Computed values

compound	space group	case	method	remark	result
zircon-type hafnium orthosilicate	-	substitutional As on the Hf site, Δμi = 0 for all elements, relative to the elemental phases	r2SCAN with HSE06 band edges	not checked against measurements	defect formation energy with EF halfway between the VBM and CBM 9.69 eV; lowest-formation-energy charge state at midgap -1 e
periclase (magnesia)	-	substitutional Au on the Mg site, q = +1, 2 unpaired spins	r2SCAN + T-matrix	not checked against measurements; the defect's scattering is probably a little low; a weak resonance can come from the cell's size; leaves out scattering by the defect's spin or reorientation	phonon frequency at the scattering resonance 3.6 THz
cubic Mo (molybdenum)	Im-3m	O atoms randomly occupying interstitial sites, 12.0 defects per 100 lattice sites	r2SCAN on PBEsol geometries	-	DOS at EF 0.61 states/(eV atom)
wurtzite GaN	P63mc	interstitial N next to interstitial N, charge +2, atom: N with 2 N at 1.29 to 1.37 Å and 1 Ga at 1.93 Å, part of the defect	HSE06 ΔSCF on r2SCAN geometries	such values missed their lab check	N 1s core-level binding energy shift from the defect-free crystal 5.14 eV
product complex of the gas-phase reaction HfCpCl3 + SiH(OSiH3)3 → Hf(Si(OSiH3)3)Cl3 + CpH	-	singlet; second reactant: a molecular model of a hydride; surface modeled: silica	r2SCAN-D4//ωB97X-D3(BJ)	not checked against measurements	enthalpy relative to the separated reactants at 298 K 182.2 kJ/mol
InGaZnO4 in a low-density amorphous state at 5.24 g/cm³	-	H atom (neighbours Zn at 1.54 Å (which has 3 O), In at 2.31 Å (6 O); nearest O at 2.47 and 2.55 Å) at an O vacancy holding one H (charge 0; as H on metal; the missing O was bonded to 2 In and 1 Zn; nearest metals In at 1.8 Å, In at 1.9 Å, Zn at 2.2 Å, Zn at 2.5 Å and In at 3.5 Å)	r2SCAN meta-GGA	not checked against measurements; a learned potential made the glass; this form is never the stable one in HSE06	¹H Fermi contact hyperfine coupling 10.2 MHz; ¹H A-tensor principal value (smallest by absolute value) 9.3 MHz; principal ¹H hyperfine coupling constant of intermediate magnitude 9.7 MHz; largest-magnitude principal value of the ¹H hyperfine tensor 11.5 MHz
hydroxylated α-Al2O3 (0001) facet with bridge-bonded OH at a surface concentration of 15.3/nm²	-	C atom (in C13H17HfO; bonded to 3 C and Hf) of the adsorbed product of the step O-H* + Hf(MeCp)2Me(OMe) → O-Hf(MeCp)2(OMe)* + CH4, adsorbed at an areal density of 0.73/nm²	PBEsol ΔSCF on r2SCAN+rVV10 geometries	its lab check passed, but had no case like this; the product may have lower forms	carbon 1s ionisation energy referred to the adsorbate-free surface's vacuum level after calibration against a single measured line 288.66 eV
the gas-phase dissociative ionization e⁻ + AgH → Ag⁺ + H + 2 e⁻	-	-	CCSD(T)//ωB97X-D3(BJ)	not checked against measurements	0 K thermochemical limit for the reaction 9.85 eV
diamond (carbon)	-	interstitial Mg	HSE06 hybrid DFT	the carriers may be the host's own; a lower state may be missing; the host's gap may be too narrow; this method missed its lab check	ε(+1/+2) − Ev 2.30 eV; Ec − ε(+1/+2) 3.00 eV; ε(0/+1) − Ev 3.00 eV; Ec − ε(0/+1) 2.30 eV
α-cristobalite SiO2(101) with an F coverage of 4.9 nm⁻²	-	etch step (*O)3SiF + F(g) → (*O)2SiF2 + *O• (F• breaking the Si-O back bond, from the Si side), lateral cell area of 1.63 nm²	HSE06-D3(BJ)//r2SCAN+rVV10	not checked against measurements	adsorption energy E_ads prior to reaction, with negative values for exothermic adsorption -0.13 eV; reaction energy ΔEr from the isolated reactants to the product -0.77 eV
gaseous Pt(MeCp)Me3	-	name: trimethyl(methylcyclopentadienyl)platinum	binary-encounter-Bethe (BEB) theory on Hartree-Fock orbitals with an ωB97M-V threshold	not checked against measurements; Hartree-Fock's electronic state may differ from DFT's	total ionisation cross section σ_ion for 8 eV electrons 0.0429 Å²; total ionisation cross section σ_ion for 10 eV electrons 0.948 Å²; total ionisation cross section σ_ion for 12 eV electrons 1.96 Å²; total ionisation cross section σ_ion for 15 eV electrons 4.43 Å²; total ionisation cross section σ_ion for 20 eV electrons 10.4 Å²; total ionisation cross section σ_ion for 30 eV electrons 19.3 Å²
rhombohedral antimony tritelluride	-	substitutional Ge on the Sb site, Δμi = 0 for all elements, relative to the elemental phases	HSE06 hybrid DFT	an unsure finite-size correction; not checked against measurements	defect formation energy with EF halfway between the VBM and CBM -0.08 eV; lowest-formation-energy charge state at midgap -1 e; E_f(q = -1, EF = E_VBM) 0.14 eV
CoCp2 adsorbed on bare RuAl(110)	-	adsorbed without dissociation, 1.00/nm²	r2SCAN+rVV10	partly dissociated, with a bond stretched by over 18%; at best metastable, as a reacted form is lower in r2SCAN+rVV10	adsorption-induced deformation energy of the surface 0.68 eV; molecular deformation energy on adsorption 5.89 eV; ΔE_int of the deformed adsorbate and slab -8.71 eV; nonlocal vdW term of the adsorption energy -0.95 eV
clean (0001) surface of ruthenium	-	Si atom (in C4H10NSi; bonded to H and N, and to 3 Ru of the surface) of reacted SiH3(NEt2) (split into C4H10NSi (on Ru) and 3 × H (on Ru)), adsorbed at an areal density of 0.99/nm²	PBEsol ΔSCF on r2SCAN+rVV10 geometries	not checked against measurements; other products may be lower	core-level Si 2p3/2 binding-energy shift (relative to Si bonded to 3 H and N in gaseous SiH3(NEt2), after adding the adsorbate-free surface's work function) -1.92 eV
Ag_B defect in a freestanding h-BN monolayer	-	-	rev-vdW-DF2	depends on the cell's size; not checked against measurements	formation energy when neutral (from fcc Ag and α-B) 9.07 eV
reaction cyclo[C(CH3)(SiCl2)CHCHCHCH]* → (MeCp)* + SiCl2* on Si-terminated ZrSi2(021) (axes c < a < b)	-	-	harmonic transition-state theory on rev-vdW-DF2	this method missed its lab check on barriers	base-10 logarithm of the forward reaction rate constant in s⁻¹ at 200 °C 5.9; base-10 logarithm of the forward reaction rate constant in s⁻¹ at 300 °C 7.2; base-10 logarithm of the forward reaction rate constant in s⁻¹ at 400 °C 8.1; lg(k_rev/s⁻¹) at 300 °C, site-normalised, unit coverages 1.2